Simulation summary

* low-cristobalite SiO2(101) (single-silanol coverage: 4.9 nm⁻²), band of the O-H stretch of hydrogen-bonded OH bonded to Si (one mode per cell) at the reacting site before the step O-HfCl3* + H2S → O-HfCl2(SH)* + HCl (earlier: HfCl4 binds at O-H and loses Cl as HCl), 1.6 nm² cell: DFT-PBEsol (remark: not checked against measurements) I_IR per cell (E ⊥ surface) 140 km/mol